HSE06 run on interstitial C near the interfaces of SiO2 on 4H-SiC(0001) and (000-1), 6.8 Å deep in the 4H-SiC from interface 1, Si face (0001) in contact with SiO2, bonds to 1 C + 2 Si in charge state +2, to 1 C + 3 Si in charge state -2 (remark: one site in one model; a lower state of another sort isn't counted; this method missed its lab check) finished: transition level above valence band of 4H-SiC (+2/+1) = 0.96 eV, transition level below conduction band of 4H-SiC (+2/+1) = 2.17 eV, transition level above valence band of amorphous SiO2 (+2/+1) = 3.03 eV, transition level below conduction band of amorphous SiO2 (+2/+1) = 4.44 eV
HISS run on an O vacancy near the interface of Al2O3 on 4H-SiC(0001), 0.5 Å into the amorphous Al2O3 from interface 2, the C face, (000-1), of 4H-SiC against Al2O3, at a site bonded to 1 Al + 1 C (remark: one site in one model; a metastable level in HSE06; includes a wider rearrangement of the stack; the carrier is trapped on other atoms nearby; not converged with the cell's size; the same calculation in HSE06 missed its lab check) finished: transition level above valence band of 4H-SiC (0/-1) = 2.31 eV, transition level above valence band of 4H-SiC (-1/-2) = 1.65 eV